Simulation summary

Compound  Functional  Result
WC on c-BN(001)  r2SCAN  interface energy per unit area 4.35 J/m2
film of cubic Rh(110) on orthorhombic ZrGeTe4(010)  r2SCAN+rVV10  closest atomic contact across the interface 2.49 Å; interface dipole 0.28 eV
film of trigonal Ta2N(10-10) on monoclinic ZrS3(001)  r2SCAN+rVV10  closest atomic contact across the interface 2.51 Å; interface dipole -0.64 eV
In0.8125Ga0.1875As/GaAs0.3125Sb0.6875 on In0.6875Ga0.3125As(001)  HSE06 with spin–orbit coupling  conduction band discontinuity ΔE_c (positive if higher in the second layer) 0.649 eV; valence band discontinuity ΔE_v (positive if higher in the first layer) -0.443 eV; calculated E_g(first layer) 0.409 eV; calculated E_g(second layer) 0.615 eV